Simulation summary

When a Si dangling-bond site (neighbours: two O, one Ge) near the SiO2-on-Ge(001) interface (1.1 Å into the amorphous SiO2 from interface 2, total charge 0, reaction: Si• + NH3 → Si-NH2 + H) is calculated with HSE06 (remark: one path at one site in one model; the bonds that change differ from those named; the released atom ends up bonded, not free; an end point may not be fully relaxed; more than one step, with one saddle converged; the path dips below its end; the products have a lower arrangement; not checked against measurements), the reverse barrier is 0.32 eV. We ran GGA-PBEsol on (Nd, Al) co-substituted perovskite SrTiO3 (1 Nd on Sr sites and 1 Al on Ti sites per 8 formula units) (single stress-free SQS cell, P1, axes a_pc ≤ b_pc ≤ c_pc) (remark: not checked against measurements; the cell is polar, so this may be a frozen ferroelectric's response; omits the quantum motion that keeps real SrTiO3 non-polar; includes local shifts around the defects) and found that its ionic polarization from formal charges is 6.0 μC/cm². When the gas-phase ion-pair formation e⁻ + MgCp2(OH2) → MgCp2⁻ + H2O⁺ + e⁻ is calculated with PBE0-D3(BJ)//ωB97X-D3(BJ) (remark: not checked against measurements), the thermochemical threshold energy at 0 K is 12.87 eV. When an O atom (bonded to 2 Ga and 2 Zn; 3.89 Å from the defect) at interstitial H (charge -1; as a hydroxyl; nearest metals Ga at 2.4 Å, Ga at 2.6 Å, Zn at 2.7 Å, Ga at 2.8 Å and Ga at 2.8 Å) in amorphous Ga-Zn oxide (Ga:Zn = 1:1) is calculated with HSE06 on r2SCAN geometries (remark: such values missed their lab check; a learned potential made the glass; metals trap two of the electrons), the quadrupole coupling C_Q of ¹⁷O is 3.27 MHz. When Ag on Zn's site next to Si on Zn's site in wurtzite ZnO (P63mc) (charge +1, atom: Si with 4 O at 1.63 to 1.67 Å, part of the defect) is calculated with r²SCAN, the Bader charge of Si (ground state) is 3.19 e. When an O atom (of a hydroxyl; neighbours In at 2.22 Å (which has 5 O), In at 2.30 Å (6 O), In at 2.38 Å (6 O); H at 0.980 Å; 0.98 Å from the defect) at interstitial H (charge +1; as a hydroxyl; nearest metals In at 2.4 Å, In at 2.6 Å, In at 2.7 Å, In at 2.9 Å and In at 3.0 Å) in a-In2O3 (smeared by 1 eV, energy axis anchored to the peak position measured for ZnO) is calculated with LAK with a full core hole on r2SCAN geometries (remark: not checked against measurements; a learned potential made the glass), the peak cross-section of the O K-edge absorption (1st of 2 peaks) is 1.07 Mb and the peak cross-section of the O K-edge absorption (2nd of 2 peaks) is 0.37 Mb. We ran HSE06 on the La-decorated O vacancy (2 adjacent Hf replaced with 2 La) in the vicinity of the a-HfO2-on-a-InGaZnO4 interface (in the amorphous HfO2, 5.7 Å away from interface 1) (remark: one site in one model; involves a charge at which the stack's own anions bond to each other; this method missed its lab check) and found that its transition level above valence band of amorphous InGaZnO4 (+2/0) is 1.88 eV. When Pca2₁ HfO2 with 6.25% In on cation sites, compensated by vacancies on 1.56% of O sites (Hf30In2O63 SQS (one configuration), (111) film strained biaxially by -2%, collective polarization reversal with role reversal of polar and spacer layers) is calculated with r²SCAN (remark: the same calculation in r2SCAN+rVV10 missed its lab check; real films switch at far lower fields), the intrinsic coercive field from the path's steepest slope (forward) is 10.9 MV/cm and the intrinsic coercive field from the path's steepest slope (backward) is 8.6 MV/cm. We ran rev-vdW-DF2 on the band of the Si-O stretch of O bonded to Hf and Si (mixed with the Hf-O stretch of O bonded to Hf and Si; one mode per cell) at the reacting site after the step O-H* + HfCp2Cl2 → O-Hf(C5H5)2Cl* + HCl on α-cristobalite SiO2(101) with 4.9 single silanols per nm² (1.6 nm² cell) (remark: not checked against measurements; the product may have lower forms) and found that its infrared intensity (per cell, field normal to the surface) is 490 km/mol. We ran LDA on polar orthorhombic (Pca21) Hf0.5Zr0.5O2 with Ge on 3.12% of the cation sites and Ce on 3.12% of the cation sites (stress-free, one quasi-random Hf15Zr15GeCeO64 cell, uniform polarization reversal through the tetragonal structure) (remark: not checked against measurements) and found that its switching barrier is 32.9 meV per formula unit, its energy of the reversed state relative to the start, with the dopants left in place is -4.5 meV per formula unit and its spontaneous polarization (half the charge switched along c) is 51.5 μC/cm². When Ti on Al's site next to Zn on Al's site in wurtzite AlN (P63mc) (in its lowest form at each charge) is calculated with DD-r2SCAN (remark: not checked against measurements), the lowest principal value of the elastic dipole (positive if it expands the crystal) (charge -1, Fermi level at the valence band top) is 1.9 eV, the middle principal value of the elastic dipole (positive if it expands the crystal) (charge -1, Fermi level at the valence band top) is 17.8 eV and the highest principal value of the elastic dipole (positive if it expands the crystal) (charge -1, Fermi level at the valence band top) is 18.7 eV. When the aqueous cleavage of the Si-As bond of SiH2(OH)-AsH2 (a cluster model of arsenic-doped silicon) by water (helped by H3PO4) (microsolvated by 3 additional H2O, c(etchant) = 1 mol/L, direct path without an adduct) is calculated with LC-ωPBE-D3(BJ)/SMD//B3LYP-D4 (remark: this method missed its lab check), the Gibbs energy of the reactant complex relative to the separated reactants (25 °C) is 19.1 kJ/mol, the Gibbs energy of the first transition state relative to the separated reactants (H transfer, 25 °C) is 67.6 kJ/mol, the Gibbs energy of the intermediate relative to the separated reactants (with the bond whole, 25 °C) is 53.0 kJ/mol, the Gibbs energy of the second transition state relative to the separated reactants (Si-O forms, Si-As breaks and H transfer, 25 °C) is 57.4 kJ/mol and the Gibbs energy of the product complex relative to the separated reactants (25 °C) is -41.7 kJ/mol. When Sc on Zr's site next to interstitial H in monoclinic ZrO2 (P21/c) (in its lowest form at each charge) is calculated with HSE06 (remark: the pair may not be bound; it may have changed its form; not checked against measurements), the transition level above the valence band top at -2% biaxial strain in the (001) plane (0/-2) is 4.389 eV. We ran PBE0-D3(BJ) on r2SCAN+rVV10 geometries on the reaction Sc-O + HF → Sc-F + H-O of one molecule with one Sc-O bond in Sc2O3 (amorphous) (one representative scissile bond (2.03 Å), attacked Sc centre bound to 6 O, leaving-group O bound to 4 Sc at 92°, 98° and 119° to the scissile bond) (remark: the same calculation in r2SCAN+rVV10 missed its lab check on reaction energies; a learned potential made the glass; other bonds change too; the search is unsure in glasses with a metal; the molecule falls apart with no barrier; the attacked bond doesn't fully break; includes a lasting rearrangement of the glass) and found that its reaction energy (from the free gas and the empty glass, negative if favourable) is -0.01 eV. We ran binary-encounter-Bethe (BEB) theory on Hartree-Fock orbitals with an ωB97M-V threshold on gaseous BMe2(NH2) (name: aminodimethylborane) (remark: this method missed its lab check) and found that its peak total electron-impact ionization cross section is 10.2 Å². When a parallel bilayer of WSi2N4 in AbBcBbA AbBcBbA stacking (vertical pressure P_z = 8 GPa, site labels in bottom-up order, uppercase anions) is calculated with rev-vdW-DF2 (remark: not checked against measurements), the energy (enthalpy) relative to AbBcBbA BcCaCcB stacking is 215.18 meV per unit cell and the interlayer spacing between the facing atomic planes is 2.987 Å. When an O atom (bonded to 3 Ga and 1 Zn at 1.85 to 2.34 Å) in Ga-Zn-O in the amorphous phase (Ga:Zn at. ratio 2:1) (quenched structure 5, no defects) is calculated with LAK on r2SCAN geometries (remark: such values missed their lab check; a learned potential made the glass), the quadrupole coupling C_Q of ¹⁷O is 3.10 MHz. When an As vacancy with added 2 H near the interface of Al2O3 on As-terminated GaAs(001) (0.7 Å into the GaAs from interface 1, the upper As-terminated (001) face of GaAs against Al2O3) is calculated with HSE06 (remark: one site in one model; this method missed its lab check), the isotropic Ga-69 hyperfine coupling of the atom with the most spin (charge state 0) is 1775.0 MHz. We ran HISS on a regular Si–O bond near the m-HfO2(001)/a-SiO2 interface (0.6 Å into the amorphous SiO2 from interface 1, total charge 0, reaction: Si-O + a free H atom → Si• + H-O) (remark: one path at one site in one model; the bonds that change differ from those named; the path may cross electronic states; not checked against measurements) and found that its energy of the transition state relative to the neutral site alone and a free H atom is 0.65 eV. We ran r²SCAN on an In atom (bonded to 4 O; to 5 O without the defect; 3.70 Å from the defect) at an O vacancy with two H 4.0 and 5.8 Å away (charge +2; as one H on metal and a hydroxyl; the missing O was bonded to 3 Ga; the metals nearest to the vacant site are Ga at 2.1 Å, Ga at 2.2 Å, Ga at 2.6 Å, Ga at 2.8 Å and Ga at 3.0 Å) in In-Ga-O in the amorphous phase (In:Ga at. ratio 1:5) (remark: such values missed their lab check, which had only other elements; a learned potential made the glass; includes a lasting rearrangement of the glass) and found that its quadrupole coupling C_Q of ¹¹⁵In is 192 MHz and its field-gradient asymmetry η is 0.63. When Pt(i) diffusion in tantalum diboride (TaB2) (P6/mmm) is calculated with optB86b-vdW on r2SCAN geometries (remark: not checked against measurements), the migration barrier (within the (001) plane) is 4.42 eV, the upper bound on the migration barrier (in all three dimensions) is 4.99 eV, the solution energy at the highest saddle (against bulk Pt) is 10.83 eV, the energy of the true interstitial above the lowest form, where it takes a host atom's site is 4.81 eV and the migration barrier as a true interstitial, never resting on a host atom's site is 0.08 eV. We ran r2SCAN+rVV10 on a single Al atom adsorbed on the Se side of free-standing 2H Janus WSSe monolayer (remark: not checked against measurements) and found that its formation energy when neutral (from fcc Al) is 2.81 eV. When one impact of a neutral 25 eV Ne atom on bromine-terminated silicon (100) in the 2×1 reconstruction (one Br at each end of every dimer) (impinging along the normal, aimed 0.1 Å from the highest Si, with the line 0.77 Å from an Br atom 2.1 Å over the top and 0.10 Å from an Si atom in the top level, surface at 0 K) is calculated with r2SCAN molecular dynamics (remark: not checked against measurements; one trajectory, not a mean), the number of the slab's bonds left broken (between the atoms that remain, after relaxing) is 2 and the number of new bonds in the slab (between the atoms that remain, after relaxing) is 2. When the surface reaction Ni(CH2CHCH2)2(ads) + H(ads) → Ni(CH2CHCH2)(ads) + CH3CHCH2(ads) on Ni-terminated δ-Ni2Si(100) in the b < a < c setting is calculated with harmonic transition-state theory on RPBE//rev-vdW-DF2 (remark: the barrier may be far too high, as the path may not begin at the reactant's lowest pose), the log10 of the forward rate constant in s⁻¹ (200 °C, per site at unit coverages) is 3.8, the log10 of the forward rate constant in s⁻¹ (300 °C, per site at unit coverages) is 5.4 and the log10 of the forward rate constant in s⁻¹ (400 °C, per site at unit coverages) is 6.5.